Simulation summary

Crystal, Symmetry, Case, Method, E_vac − EF [eV]
Pr2Pt2In, P4/mbm, (210) surface, DFT-PBEsol, 3.94
Fe2NiB, "Pnma, no. 62", (031) surface plane, DFT-r2SCAN, 4.84
In2Ga, C2/m, (201) surface, r2SCAN+rVV10, 4.02
Sc5Al3, C2/m, (13-2) surface, DFT-r2SCAN, 3.52
In8SiO14, Pmc21, (010) surface, DFT-r2SCAN, 5.90
La2Pd2Al, "C2/c, no. 15", (100) surface plane, DFT-r2SCAN, 2.52
Ca5GeSi2, I4/mcm, (102) surface, DFT-r2SCAN, 2.98
Sc2SnO, "Pnma, no. 62", (010) surface plane, DFT-r2SCAN, 2.99